Simulation summary

Within r2SCAN+rVV10, an unsupported 6-cation-layer HfO₂ (1̄11) slab cleaved from the monoclinic P21/c phase (bare) (remark: not checked against measurements; the k-mesh can miss a band edge) is found to have an E_vac − E_VBM averaged over both surfaces of 6.85 eV, a χ (mean of both faces) of 2.66 eV and a computed band-gap energy (counting any surface states) of 4.19 eV.
Within HSE06 on r2SCAN+rVV10 geometries, an unsupported 6-cation-layer ZrO₂ (001) slab cleaved from the monoclinic P21/c phase (with 1 × (O replaced by NH) on each face per 27 Å² cell) (remark: not checked against measurements; sensitive to the arrangement of H; the k-mesh can miss a band edge) is found to have an E_vac − E_VBM averaged over both surfaces of 6.08 eV, a χ (mean of both faces) of 2.09 eV and a computed band-gap energy (counting any surface states) of 3.98 eV.